Calculated properties

Calculations on Ca2Mg3Pd2 (space group C2/m) with PET-OMat-S (machine-learned potential) yield a polycrystalline shear modulus in the Voigt-Reuss-Hill approximation of 20.87 GPa, an E_VRH of 54.11 GPa, a Poisson's ratio (Voigt–Reuss–Hill average) of 0.297, a longitudinal acoustic velocity (polycrystalline average) of 4.392 km s⁻¹, a polycrystalline shear wave velocity of 2.362 km s⁻¹ and a Θ_D (elastic) of 275.2 K.